DFT results

Q: What does r2SCAN+rVV10 give for the etch step (*Ge)GeH3 → *GeH + GeH2(g) (GeH2 leaving; once the site has reacted with 2 H2) on hydrogen-passivated Si0.5Ge0.5(100)-2×1 surface with a single H bonded to every dimer atom (simulation cell of 1.22 nm²) (remark: may include the relief of strain in an etched pit; one random arrangement of the alloy)?
A: The length of the new Ge-H bond in the product is 1.54 Å.